DFT results

crystal	space group	theory	result
Si: silicon with 3 C and 2 N added, structure c64b76	-	PBEsol	ΔE vs. initial structure -3.47 eV
lanthanum nickel aluminum germanide LaNiAlGe2	No. 107	r²SCAN	heat of formation -0.64 eV per atom
lithium gallium tin oxide LiGaSnO4	No. 91	r²SCAN+rVV10	electron effective mass m* 0.35 mₑ
HfLu2O4I2	No. 139	r²SCAN+D4	calculated band gap 3.48 eV
strontium lutetium indium oxide SrLuInO4	No. 62	r²SCAN+rVV10	magnetic moment per atom 0.00 μB per atom
Tl2Sb4O9	No. 143	r²SCAN+rVV10	cell volume per atom 18.2 A^3/atom
Rh2TiAl	Fm-3m	r²SCAN	heat of formation -1.06 eV per atom
Cu2GaAlO4	C2/m	HSE	cell volume per atom 10.5 A^3/atom